Computed values

We ran SevenNet-l3i5 (machine-learned potential) on Sc3Rh2Ag3 (P-62m) (remark: without LO-TO splitting) and found that its highest phonon wavenumber at q = 0 (without LO–TO splitting) is 230 1/cm.

When PbGe2SeTe2 (I4/mmm) is calculated with PET-OMat-S (machine-learned potential) (remark: without LO-TO splitting), the highest phonon wavenumber at q = 0 (without LO–TO splitting) is 110 1/cm.

When Zr6C (P-31m) is calculated with GGA-PBEsol (remark: without LO-TO splitting), the highest phonon wavenumber at q = 0 (without LO–TO splitting) is 557 1/cm.

When Ba6NiZn (P-31c) is calculated with PET-OMat-S (machine-learned potential) (remark: without LO-TO splitting), the highest phonon wavenumber at q = 0 (without LO–TO splitting) is 108 1/cm.

When PbBi3O7 (C2221) is calculated with MACE-MPA-0 (machine-learned potential) (remark: without LO-TO splitting), the highest phonon wavenumber at q = 0 (without LO–TO splitting) is 626 1/cm.

When C14H16Cu2N8S4 (P-1) (at 1 GPa) is calculated with r2SCAN+D3(BJ) (remark: without LO-TO splitting), the highest phonon wavenumber at q = 0 (without LO–TO splitting) is 3608 1/cm.

We ran PET-MAD-S 1.6 (machine-learned potential) on Pb3Sn2HgTe6 (C2/m) (remark: without LO-TO splitting) and found that its highest phonon wavenumber at q = 0 (without LO–TO splitting) is 108 1/cm.

We ran GGA-PBEsol on Lu6Ga2N (Fm-3m) (remark: without LO-TO splitting) and found that its highest phonon wavenumber at q = 0 (without LO–TO splitting) is 439 1/cm.

When Nb4GaC2As (P-6m2) is calculated with PET-OMAD-S (machine-learned potential) (remark: without LO-TO splitting), the highest phonon wavenumber at q = 0 (without LO–TO splitting) is 626 1/cm.

When FeAlGe (I4mm) is calculated with HSE (remark: without LO-TO splitting), the highest phonon wavenumber at q = 0 (without LO–TO splitting) is 406 1/cm.

When GaAl3B2N6 (P3m1) is calculated with PET-OMat-S (machine-learned potential) (remark: without LO-TO splitting), the highest phonon wavenumber at q = 0 (without LO–TO splitting) is 1147 1/cm.

We ran PET-OMAD-S (machine-learned potential) on NbVRu3Sn2 (R3m) (remark: without LO-TO splitting) and found that its highest phonon wavenumber at q = 0 (without LO–TO splitting) is 257 1/cm.

We ran PET-OMat-S (machine-learned potential) on LaYMn4Si4 (Cmmm) (remark: without LO-TO splitting) and found that its highest phonon wavenumber at q = 0 (without LO–TO splitting) is 376 1/cm.

When Pd4InSn2Sb (I4/mmm) is calculated with GGA-PBEsol (remark: without LO-TO splitting), the highest phonon wavenumber at q = 0 (without LO–TO splitting) is 168 1/cm.

When Hf2P3 (Cmcm) is calculated with PET-OMat-S (machine-learned potential) (remark: without LO-TO splitting), the highest phonon wavenumber at q = 0 (without LO–TO splitting) is 435 1/cm.

When Ga3Se2S (P3m1) is calculated with PET-OMat-S+D3(BJ) (machine-learned potential) (remark: without LO-TO splitting), the highest phonon wavenumber at q = 0 (without LO–TO splitting) is 332 1/cm.

We ran GGA-PBEsol on UCdO4 (R-3m) (remark: without LO-TO splitting) and found that its highest phonon wavenumber at q = 0 (without LO–TO splitting) is 643 1/cm.

We ran HSE on TiNbSn2As2 (P4mm) (remark: without LO-TO splitting) and found that its highest phonon wavenumber at q = 0 (without LO–TO splitting) is 294 1/cm.

When Nb5Pb (Cmmm) is calculated with GGA-PBEsol (remark: without LO-TO splitting), the highest phonon wavenumber at q = 0 (without LO–TO splitting) is 236 1/cm.

When Sn2Pb13Si (P3m1) is calculated with PET-OMat-S (machine-learned potential) (remark: without LO-TO splitting), the highest phonon wavenumber at q = 0 (without LO–TO splitting) is 234 1/cm.

We ran Stillinger-Weber (force field) on Hg2Zn3Se4Te (R3m) (remark: without LO-TO splitting) and found that its highest phonon wavenumber at q = 0 (without LO–TO splitting) is 317 1/cm.

When TiV2Cr (Immm) is calculated with HSE (remark: without LO-TO splitting), the highest phonon wavenumber at q = 0 (without LO–TO splitting) is 283 1/cm.

We ran rVV10 on C22H4F8O2 (P-1) (at 4 GPa) (remark: without LO-TO splitting) and found that its highest phonon wavenumber at q = 0 (without LO–TO splitting) is 3221 1/cm.

When MgIr2Sn2 (P-3m1) is calculated with GGA-PBEsol (remark: without LO-TO splitting), the highest phonon wavenumber at q = 0 (without LO–TO splitting) is 301 1/cm.